First-principles data

| compound | case | method | remark | E$_m$^[$\bar{1}$01] (Hf interstitial/interstitialcy) [eV] | E$_m$^[1$\bar{2}$1] (Hf interstitial/interstitialcy) [eV] |
|---|---|---|---|---|---|
| Hf diffusion along the coincidence interface of Cu(111) with Ti-terminated TiN(111) | matched at 4:3 surface cells, rotated by 30°, TiN strained by -2.4% and -2.4% | RPBE | the same calculation in r2SCAN missed its lab check; an idealized interface; may depend on the cell's width | 1.61 | 1.61 |